First-principles data

At the HSE level, near-interface oxygen vacancy in a-HfO$_{2}$/a-SiO$_{2}$ (2.7 Å into the amorphous HfO2 from interface 1) (remark: one site in one model; this method missed its lab check) shows a transition level above valence band of amorphous HfO2 (+1/0) of 4.37 eV.
According to HSE, interstitial-type O defect near the boundary of non-crystalline HfO$_{2}$ on non-crystalline Al$_{2}$O$_{3}$ (5.1 Å into the amorphous Al2O3 from interface 2, bonded to 2 O at charge +2, bonded to 3 Al at charge -2) (remark: one site in one model; a metastable level; its depth differs with its charge; this method missed its lab check) has a transition level above valence band of amorphous HfO2 (+2/+1) of 1.02 eV, a transition level below conduction band of amorphous HfO2 (+2/+1) of 4.53 eV, a transition level above valence band of amorphous Al2O3 (+2/+1) of 0.89 eV and a transition level below conduction band of amorphous Al2O3 (+2/+1) of 4.55 eV.